crystal	space group	theory	E_f [eV/atom]	observed
Cd3Sb2O6	P-1	r2SCAN meta-GGA	-1.23	-
Li2MgC3	P-4n2, #118	r²SCAN+rVV10	-0.01	-
Pt4HgSn7	P-43m, #215	BEEF-vdW	-0.34	-
Ta17Se3S4	C2/m, #12	r²SCAN+rVV10	-0.52	-
Pt8AlSnGe6	Pm, #6	r2SCAN meta-GGA	-0.55	-
NaCa3Si8	R-3m, #166	r2SCAN meta-GGA	-0.32	-
CoReN2	P-6m2	r2SCAN meta-GGA	-0.04	-
Cs2La4Y2Ge5Se7	P1	r2SCAN meta-GGA	-1.49	-
MnGa3Nb11WO36	P1, #1	r2SCAN meta-GGA	-2.64	-
Mn2Co12Ir12B	P3, #143	r2SCAN meta-GGA	0.00	-
TaW4C5	Amm2, #38	r2SCAN meta-GGA	-0.18	-
MgZrRh2	P6_3/mmc, #194	r2SCAN meta-GGA	-0.59	-
GaAsO4	I-4, #82	r2SCAN meta-GGA	-1.64	GaAsO4 (P3121): formation enthalpy -240.6 kcal/mol (298 K)
ZnInGaO4	R3m, #160	r2SCAN meta-GGA	-1.88	-
K2Ba10Sb(BO3)6I	I4/mcm	r2SCAN meta-GGA	-2.77	-
Yb6Nb13C18	R-3m, #166	r2SCAN meta-GGA	-0.54	-